## CoRuO2(BO3) (P2_1/c)
r²SCAN+U results
calculated density: 5.50 g/cm^3
formation energy with respect to competing phases: 43 meV per atom

## FeGaMoO6 (P-6m2)
r²SCAN+U results
G: 34 GPa
elastic modulus: 92 GPa

## Hf2Mn4InGa2C3 (Cmcm)
DFT (r2SCAN) results
G: 90 GPa
elastic modulus: 211 GPa

## Ta3N2 (Pbcn)
DFT (r2SCAN) results
magnetic moment per atom: 0.00 μ_B/atom

## Cu2Se (P43212)
DFT (r2SCAN) results
magnetic moment per atom: 0.00 μ_B/atom

## Be2V(PO4)2 (P-3)
r²SCAN+U results
bulk modulus B: 138 GPa

## Sr2YMnO5 (P-42m)
r²SCAN+U results
calculated density: 4.77 g/cm^3
formation energy with respect to competing phases: 148 meV per atom

## La2FeTe4 (P-1)
r²SCAN+rVV10 results
calculated density: 5.95 g/cm^3
formation energy with respect to competing phases: 156 meV per atom
E_coh per atom: 4.59 eV atom⁻¹